First-principles data

Within HSE06, an O vacancy near the interface of GeO$_{2}$-on-Ge(001) (structure model 2) (1.5 Å into the Ge from interface 1, total charge 0, reaction: Ge-Ge + H2 → Ge-H + H-Ge) (remark: one path at one site in one model; not checked against measurements) is found to have an E$_{TS}$ − E$_{IS}$ of 2.55 eV.
a regular O atom near the interface of SiO2 on Si0.75Ge0.25(001) strained to Si (0.5 Å into the amorphous SiO2 from interface 2, total charge +1, reaction: H in a bond of the channel → H on the interface's O) was studied in r2SCAN (remark: one path at one site in one model; an end point may not be fully relaxed; the reactants have a lower arrangement; not checked against measurements), where its E$_{TS}$ − E$_{IS}$ equals 1.26 eV and its energy of the final state relative to the initial state equals 0.24 eV.
Within r2SCAN, V_O defect in the interface region of a-La$_{2}$O$_{3}$ on a-SiO$_{2}$ (1.2 Å into the amorphous SiO2 from interface 1, total charge 0, reaction: Si-Si + a free H atom → Si• + H-Si, or a bridge of H) (remark: one path at one site in one model; may include a change elsewhere in the stack; the start is hardly a minimum; not checked against measurements) is found to have an E$_{TS}$ − E$_{IS}$ of 0.01 eV and an energy of the final state relative to the initial state of -1.26 eV.
a N3≡Si• dangling bond near the Si$_{3}$N$_{4}$/Al$_{0.25}$Ga$_{0.75}$N polar-face interfaces (1.0 Å into the amorphous Si3N4 from interface 2, the N face, (000-1), of Al0.25Ga0.75N against Si3N4, total charge 0, reaction: Si-H + H′2 → Si-H′ + HH′) was studied in HISS (remark: one path at one site in one model; not checked against measurements), where its E$_{TS}$ − E$_{IS}$ equals 2.00 eV, its barrier height for the reverse reaction equals 2.66 eV and its energy of the final state relative to the initial state equals -0.67 eV.
Within r2SCAN, a Ge_2Si≡Ge• centre near the interface of SiO$_{2}$ on relaxed Si$_{0.25}$Ge$_{0.75}$(001) (0.5 Å into the Si0.25Ge0.75 from interface 2, total charge -1, reaction: Ge-H + H in a bond of the channel → bare Ge + H2) (remark: one path at one site in one model; the bonds that change differ from those named; the same calculation in HSE06 missed its lab check) is found to have an E$_{TS}$ − E$_{IS}$ of 1.02 eV.
Within HISS, a N3≡Ga• dangling bond near the SiO$_{2}$/Al$_{0.25}$Ga$_{0.75}$N polar-face interfaces (0.6 Å into the Al0.25Ga0.75N from interface 1, the metal face, (0001), of Al0.25Ga0.75N against SiO2, total charge 0, reaction: among the atoms of Ga-H + HCl, a step that breaks Ga-O, Ga-H and Cl-H and forms Al-Cl and H-H) (remark: one path at one site in one model; a more direct path may be much lower; an end point may not be fully relaxed; may include a change elsewhere in the stack; the climb out of an intermediate well exceeds this barrier; more than one step, with one saddle converged; not checked against measurements) is found to have an E$_{TS}$ − E$_{IS}$ of 0.15 eV.
an unsaturated Ga bond with As_2O back-bonds near the interface of Al$_{2}$O$_{3}$ on cation-terminated In$_{0.5}$Ga$_{0.5}$As(001) (0.5 Å into the In0.5Ga0.5As from interface 1, the upper cation-terminated (001) face of In0.5Ga0.5As against Al2O3, total charge 0, reaction: Ga-H + H′2 → Ga-H′ + HH′) was studied in RPBE (remark: one path at one site in one model; not checked against measurements), where its E$_{TS}$ − E$_{IS}$ equals 1.17 eV, its barrier height for the reverse reaction equals 1.24 eV and its energy of the final state relative to the initial state equals -0.07 eV.
Within r2SCAN, a Si dangling orbital (•Si≡Ge2Si) in the near-interface region of HfO$_{2}$/SiO$_{2}$ on (001)-oriented Si$_{0.75}$Ge$_{0.25}$ strained to the Si lattice (0.6 Å into the Si0.75Ge0.25 from interface 4, the lower (001) face of Si0.75Ge0.25 against SiO2, total charge 0, reaction: Si-F → bare Si + F in a nearby bond) (remark: one path at one site in one model; more than one step, with one saddle converged; not checked against measurements) is found to have an E$_{TS}$ − E$_{IS}$ of 2.38 eV and a barrier height for the reverse reaction of 0.65 eV.